When InGaV2O8 in P2 is calculated with B1WC, the calculated bandgap energy is 2.95 eV. We ran HSE06 on PdAuIn2(110) in Fm-3m (thickness t = 11.7 Å) and found that its calculated bandgap energy is 0.00 eV. When the (11-20) surface of In2Al2NP3 in P3m1 (5.8 Å film) is calculated with HSE12s, the calculated bandgap energy is 1.87 eV. We ran r2SCAN+rVV10 on HfZr2Zn3 in P4/mmm and found that its calculated bandgap energy is 0.00 eV. We ran GGA-PBEsol on a (010)-oriented film of CaZr5N6 (film thickness ~15 Å, {110}-oriented with respect to the parent cubic axes, As in place of the outermost N) and found that its calculated bandgap energy is 0.00 eV. When CsRbBi2O5 in P1 is calculated with HSE06, the calculated bandgap energy is 2.23 eV. We ran LDA on the (10-10) surface of IrAl6Si2 in P-62m (11.5 Å film) and found that its calculated bandgap energy is 0.00 eV. When MoFeRhNi(100) in I-4m2 (thickness t = 7.3 Å) is calculated with r²SCAN (remark: doubtful), the calculated bandgap energy is 0.00 eV. When NdRu2P2(100) in I4/mmm (thickness t = 4.0 Å) is calculated with GGA-PBEsol (remark: not the ground state), the calculated bandgap energy is 0.00 eV. When a (001) film of La3Ga2Ge4 (about 8 Å thick (on the ordered crystal's own axes), with In for the outermost Ga) is calculated with HISS+SOC, the calculated bandgap energy is 0.00 eV. When V3Mo3Sb2 in R32 is calculated with r2SCAN+SOC, the calculated bandgap energy is 0.00 eV. When AgCdInS3(010) in Cm (thickness t = 4.1 Å) is calculated with HISS, the calculated bandgap energy is 3.06 eV. We ran HSE06 on SrPb2I2Br4 in Pm and found that its calculated bandgap energy is 3.16 eV. When SrHSBr in P6_3mc is calculated with HSE06, the calculated bandgap energy is 5.16 eV. When the (001) surface of Pd4P in I41/a (11.1 Å film) is calculated with r2SCAN+SOC, the calculated bandgap energy is 0.00 eV. When Ag4Zn2Ga5(100) in C2/m (thickness t = 9.5 Å) is calculated with GGA-PBEsol, the calculated bandgap energy is 0.00 eV. When a (100)-oriented film of Ba3AuAg3 (~11 Å thick, indexed on the ordered crystal's axes, outermost Ag replaced by Cd) is calculated with HSE06, the calculated bandgap energy is 0.00 eV. We ran r²SCAN on Nb8Ir(100) in I4/mmm (thickness t = 9.7 Å) and found that its calculated bandgap energy is 0.00 eV. When LiVOsSn in F-43m is calculated with GGA-PBEsol (remark: doubtful: the gap is so narrow that the bands may be crossed or inverted), the calculated bandgap energy is 0.13 eV. We ran rev-vdW-DF2 on the (10-10) surface of PbCdSe2 in P63mc (11.0 Å film) and found that its calculated bandgap energy is 1.29 eV. We ran WC on BaSr(10-10) in P-3m1 (thickness t = 14.7 Å) and found that its calculated bandgap energy is 0.00 eV. When a 2D form of Ac2SiBr2 in P-3m1 (1L) is calculated with HISS, the calculated bandgap energy is 1.06 eV. When MoWVReS8 in Cm is calculated with HSE06+D3(BJ), the calculated bandgap energy is 1.00 eV. We ran HISS on the (11-20) surface of RuNi3Cu2 in P3m1 (7.6 Å film) and found that its calculated bandgap energy is 0.00 eV.